First-principles data

Compound, Space group, System, Theory, Remark, Result
Y4AuAsSe2, P2/m, [010] axis strained uniaxially by +1.6%, HSE06, -, density of states within about 0.2 eV of the Fermi level 0.401 states/eV per atom
Pt2SeS, P4/mmm, -, r2SCAN, -, density of states within about 0.2 eV of the Fermi level 0.473 states/eV per atom; mean Fermi velocity 11.12 10⁵ m/s
Pb4N2HCl, R-3m, -, PBEsol, -, density of states within about 0.2 eV of the Fermi level 0.197 states/eV per atom
PbSbAsO6, P312, -, r2SCAN, -, mean electron mass 0.38 m_e
C2N2O6S2, C2/c, pressure: 4.5 GPa, LDA, doubtful, hole mass (harmonic mean over directions) 4.782 m_e
CaInAsSe, R3m, -, HSE06, -, computed band gap 1.00 eV
Ag3HfF7, Cm, [100] axis strained uniaxially by +2.4%, PBEsol, -, "energy relative to the unstrained cell 1.007 meV/atom; uniaxial stress, positive in tension 0.750 GPa"
ZnP2, R3m, -, LDA, -, density of states within about 0.2 eV of the Fermi level 0.321 states/eV per atom; mean Fermi velocity 9.498 10⁵ m/s
Ga2In4As3Sb3, P3m1, -, PET-OMAD-S+D3(BJ) (machine-learned potential), -, volume 28.5 Å³/atom
ZrPtS3Se, Cm, -, rev-vdW-DF2, -, volume 20.7 Å³/atom
Cd2Zn4S2TeSe3, Cm, -2% uniaxial strain along [001], HSE06, -, volume 24.6 Å³/atom
SrCaPb, Pnma, -, LDA, doubtful: the gap is so narrow that the bands may be inverted, hole mass (harmonic mean over directions) 0.204 m_e
MnGaB, Cmmm, -, MACE-MPA-0 (machine-learned potential), -, volume 11.0 Å³/atom
Nb2AuC, P63/mmc, +1% biaxial strain in the (11-20) plane, r2SCAN, -, volume 15.1 Å³/atom
ordered W0.5Mo0.5Te2, Cmm2, -, rev-vdW-DF2, -, mean electron mass 0.54 m_e
Hf3ZrIn2C2, P-6m2, -, PET-OMat-S (machine-learned potential), -, shear modulus (Hill average) 80.80 GPa; Young's modulus (Hill average) 198.3 GPa; highest zone-centre vibration of the computed cell 588.0 cm⁻¹; energy relative to the P3m1 order 0.203 meV/atom; Poisson's ratio (Hill average) 0.227; longitudinal speed of sound in a polycrystal 4.743 km/s